Calculated properties

[PET-OMat-S (machine-learned potential)] PtFe4Ni3 (C2), +4.5% strain applied along the [100] axis: strain energy per atom = 13.53 meV per atom, axial stress under uniaxial loading (tensile positive) = 7.241 GPa
[HSE06] ZnPd2Ag (Fm-3m): calculated band gap = 0.00 eV
[PBEsol] BaSrCa2Bi2O (I4mm): elastic constant C33 = 60.95 GPa, elastic constant C44 = 20.39 GPa, polycrystalline Poisson's ratio ν (Hill average) = 0.233, longitudinal wave velocity of the polycrystalline aggregate = 3.579 km/s, polycrystalline transverse sound velocity = 2.112 km/s, ΘD (elastic) = 225.9 K
[PBEsol+D3(BJ)] Lu2CCl2 (R-3m), +1% strain applied along the [1-100] axis: calculated band gap = 0.76 eV